compound, space group, system, functional, result
monoclinic Sn₂AuSiAs₃, #7, -, r2SCAN+rVV10, density 6.79 g/cm³; energy above competing phases 135 meV/atom; cohesive energy 3.52 eV/atom; states at Fermi level 0.18 per eV per atom
CdZnSe2, I-42d, "light: lamp, lifetime: 1, gap: HSE06, bands: semilocal", AMSET (on r2SCAN's bands), mobility of electrons in the cell 466.4 cm²/(V s); mobility of holes in the cell 28.3 cm²/(V s)
orthorhombic ordered Li₂SrFeAlAs₂.₇₅P₀.₂₅, #35, -, DFT-r2SCAN, largest atomic moment 2.78 μB; magnetisation 0.00 T; size of the spin polarisation at Fermi level 0.00 %; lead of parallel spins over the best other order -308 meV per magnetic atom
tetragonal AlMn₂AgTe₄, #82, -, r2SCAN+rVV10, largest atomic moment 4.34 μB; magnetisation 0.00 T; lead of parallel spins over the best other order -62 meV per magnetic atom
triclinic Pb₂Os₅Na₃, #2, nonmagnetic calculation, DFT-r2SCAN, density 10.95 g/cm³; cohesive energy 4.99 eV/atom; states at Fermi level 0.495 per eV per atom
monoclinic IrY₂Ge₂, #12, -, DFT-r2SCAN, formation energy -1.02 eV/atom
tetragonal PtMn₂N, #119, -, DFT-r2SCAN, largest atomic moment 3.08 μB; magnetisation 0.00 T; size of the spin polarisation at Fermi level 0.00 %; lead of parallel spins over the best other order -154.6 meV per magnetic atom
RbScS2, R-3m, -, r2SCAN+rVV10, net magnetic moment 0.00 μB/atom
RhBF6, P-1, -, DFT-r2SCAN, formation energy -2.35 eV/atom
Mn4Rh3Pt, P4/mmm, -, the RPA on a reaction (on r2SCAN's orbitals), energy to give off solid Mn by the RPA 0.77 eV per Mn atom
orthorhombic Cu₅LaSi, #62, -, DFT-r2SCAN, density 7.58 g/cm³; energy above competing phases 127 meV/atom; cohesive energy 4.18 eV/atom; states at Fermi level 0.31 per eV per atom
monoclinic TaO₅N, #14, -, r2SCAN+rVV10, formation energy -1.63 eV/atom
orthorhombic Fe₂BiAsO₆, #36, -, r2SCAN+U, net magnetic moment 0.00 μB/atom
monoclinic Ni₄HfAs₄, #12, -, r2SCAN+rVV10, volume 16.3 Å³/atom
triclinic Li₃HTeO₅, #2, -, DFT-r2SCAN, electronic permittivity by r2SCAN 3.08
monoclinic Y₂Gd₂LaCaKO₅Cl₆, #8, -, DFT-HSE06, computed band gap 1.14 eV
SrBiNbO5, Pnma, -, DFT-r2SCAN, formation energy -2.55 eV/atom
Cr3RuN, Pm-3m, -, DFT-r2SCAN, density 7.63 g/cm³; cohesive energy 4.46 eV/atom; states at Fermi level 0.93 per eV per atom
triclinic InRbGeCl₆, #2, -, DFT-r2SCAN, formation energy -1.45 eV/atom
monoclinic TeO₂F₂, #14, -, r2SCAN+rVV10, bulk modulus 51 GPa
tetragonal Fe₄LaBaAs₄, #123, -, DFT-r2SCAN, formation energy -0.70 eV/atom
orthorhombic Bi₃Ag₃NiSc, #25, nonmagnetic calculation, r2SCAN+rVV10, density 9.71 g/cm³; cohesive energy 3.48 eV/atom; states at Fermi level 0.285 per eV per atom
trigonal Re₃WC₂, #164, -, DFT-r2SCAN, density 18.12 g/cm³; cohesive energy 7.71 eV/atom; states at Fermi level 0.354 per eV per atom
trigonal Ca₃TeSe₂, #164, -, DFT-r2SCAN, density 3.99 g/cm³; energy above competing phases 18 meV/atom; cohesive energy 4.44 eV/atom
orthorhombic perovskite NaSbO₃, -, -, a fit to the RPA's screening (on r2SCAN's bands), inverse range of the screening 1.39 Å⁻¹
tetragonal MnF₄, #109, -, r2SCAN+U, energy to give off F2 2.14 eV per molecule; mass that the first step gives off as F2 14.5 %
monoclinic BeCo₆Si₁₂, #12, -, DFT-r2SCAN, net magnetic moment 0.00 μB/atom
monoclinic Co₂SrGeO₆, #12, -, r2SCAN+U, density 5.11 g/cm³; energy above competing phases -10 meV/atom
orthorhombic AlTiB₄, #71, -, DFT-r2SCAN, volume 8.5 Å³/atom
orthorhombic FeLiAsO₄, #24, -, r2SCAN+U, volume 13.2 Å³/atom
monoclinic ZnAgBaO₃, #12, -, DFT-r2SCAN, formation energy -1.48 eV/atom
triclinic CsCeBN₄C, #2, -, DFT-r2SCAN, shear modulus 13 GPa; Young's modulus 37 GPa